Computed values

Mg2PtAg (P4/mmm) by MACE-MPA-0 (machine-learned potential) (remark: without LO-TO splitting) -> highest zone-center phonon frequency 256 cm-1